With r2SCAN+rVV10, we obtain for CdSnAsP (Cc, monoclinic) a bulk modulus of 62 GPa.
Calculations on a S interstitial defect in ZrTa$_2$C (Cmmm, orthorhombic) with DFT-r2SCAN (remark: with one C atom pushed out of its site, with the framework broken) yield a binding energy for single-S insertion of 0.62 eV.
Calculations on the (101) surface of YRuIn5 (P4/mmm) with DFT-r2SCAN yield a surface formation energy of 1.06 J m⁻².
With DFT-HSE06, we obtain for Mg$_2$BN$_2$Br (C2/c, monoclinic) a magnetic moment per atom of 0.00 Bohr magnetons per atom.
With DFT-r2SCAN, we obtain for BaGa$_2$SiS$_6$(100) (P1, triclinic) (remark: may be polar) a surface formation energy of 0.55 J m⁻².
With DFT-r2SCAN, we obtain for CaTi4Rh5 (P4/mmm) a mass per unit volume of 7.81 g/cc, a formation energy ΔE$_{cp}$ relative to the most competing phases of 9 meV atom⁻¹, a cohesion energy of 5.56 eV atom⁻¹ and a DOS at E$_F$ of 0.73 per eV per atom.
With DFT-r2SCAN, we obtain for Sc$_6$Rh$_7$Al$_{16}$ (Fm-3m, cubic) a magnetic moment per atom of 0.00 Bohr magnetons per atom.
With DFT-r2SCAN, we obtain for In28Ga3AsO48 (P-1) a ΔH$_f$ of -1.82 eV atom⁻¹.